Simulation summary

DFT (r2SCAN) run on UNi2Al3 (Cmmm) finished: density of states within about 0.4 eV of the Fermi energy = 0.624 states/eV per atom, largest local magnetic moment (spin contribution) = 2.244 μB
HSE12s+SOC run on CaIrAl4Si2 (P4/mmm) finished: density of states within about 0.4 eV of the Fermi energy = 0.172 states/eV per atom
SCAN run on NbWAl10 (P312), substitutional Hg on the Al site (site 2 of 5), 1 out of 40 finished: density of states within about 0.4 eV of the Fermi energy = 0.371 states/eV per atom
DFT (r2SCAN) run on RuIr3 (C2/m), neutral Ru-on-Ir antisite defect (site 3 of 3), cell size N_atoms = 32 finished: density of states within about 0.4 eV of the Fermi energy = 0.878 states/eV per atom
hybrid DFT (HSE06) run on Nb2IrSi2 (C2/m), substitutional Bi on the Si site (next to 1 Ir, 7 Nb and 1 Si), 1 out of 12 finished: density of states within about 0.4 eV of the Fermi energy = 0.336 states/eV per atom
DFT (r2SCAN) run on Cs2OsCl4Br2 (I4/mmm), neutral Cl-on-Br antisite defect, cell size N_atoms = 36 (remark: doubtful: the cells may differ in a second way, such as a distortion that only some of them made, so their differences needn't come from the stated change) finished: density of states within about 0.4 eV of the Fermi energy = 0.334 states/eV per atom, spin polarisation of the electronic states near the Fermi level = -97.99 %
r2SCAN+SOC run on Y4PdS2 (Cmcm), neutral Pd-site vacancy, cell size N_atoms = 28 finished: density of states within about 0.4 eV of the Fermi energy = 0.681 states/eV per atom
DFT (PBEsol) run on La2Pt4Al3Sn (P-4m2), Zn substituting for Al (4-fold site), 16.7% Zn finished: density of states within about 0.4 eV of the Fermi energy = 0.582 states/eV per atom
r2SCAN+rVV10 run on Pt2Co2SiGe (P4mm) finished: density of states within about 0.4 eV of the Fermi energy = 0.558 states/eV per atom, spin polarisation of the electronic states near the Fermi level = -66.73 %, largest local magnetic moment (spin contribution) = 0.983 μB
r2SCAN-L run on Mg3Y3Ir2Au (P-62m) finished: density of states within about 0.4 eV of the Fermi energy = 0.624 states/eV per atom
SOGGA11 run on Y2PdGa2 (C2/m) finished: density of states within about 0.4 eV of the Fermi energy = 0.669 states/eV per atom
DFT (LDA) run on SnGe8Si (R3m), In substituting for Ge (site 4 of 8), 1 in 24 finished: density of states within about 0.4 eV of the Fermi energy = 0.131 states/eV per atom
DFT (PBEsol) run on TaCrN (P31m) finished: density of states within about 0.4 eV of the Fermi energy = 0.693 states/eV per atom
BLYP run on Nb2AlSb3 (P-4m2), neutral Sb self-interstitial, cell size N_atoms = 24 finished: density of states within about 0.4 eV of the Fermi energy = 0.391 states/eV per atom
WC run on Pt2Si3 (P6_3/mmc) finished: density of states within about 0.4 eV of the Fermi energy = 0.288 states/eV per atom
r2SCAN+SOC run on anticotunnite Mg2Si finished: density of states within about 0.4 eV of the Fermi energy = 0.161 states/eV per atom
hybrid DFT (HSE06) run on VMoSb4 (Cm) finished: density of states within about 0.4 eV of the Fermi energy = 0.311 states/eV per atom
TM run on TiV3C2P2 (P3m1), substitutional S on the P site (next to 3 Ti and 3 V), 1 out of 8 finished: density of states within about 0.4 eV of the Fermi energy = 0.414 states/eV per atom
r2SCAN+SOC run on Sc4WRu5 (P4/mmm), neutral Sc-on-W antisite defect, cell size N_atoms = 40 finished: density of states within about 0.4 eV of the Fermi energy = 0.575 states/eV per atom
WC run on Cu3Ge (Pm-3m) finished: density of states within about 0.4 eV of the Fermi energy = 0.334 states/eV per atom
hybrid DFT (HSE06) run on BaBi3 (Pm-3m), substitutional Si on the Bi site, 1 out of 24 (remark: doubtful) finished: density of states within about 0.4 eV of the Fermi energy = 0.482 states/eV per atom
hybrid DFT (HSE06) run on Au2AgZn (P4/mmm), neutral Ag-on-Au antisite defect, cell size N_atoms = 32 finished: density of states within about 0.4 eV of the Fermi energy = 0.224 states/eV per atom
r2SCAN+SOC run on HfZrNb2Si2 (I4mm), substitutional Al on the Si site (next to 4 Hf, 4 Nb and 1 Zr), 1 out of 10 finished: density of states within about 0.4 eV of the Fermi energy = 0.507 states/eV per atom
hybrid DFT (HSE06) run on ScTi5N6 (C2/m), substitutional C on the N site (site 2 of 2), 1 out of 24 finished: density of states within about 0.4 eV of the Fermi energy = 0.294 states/eV per atom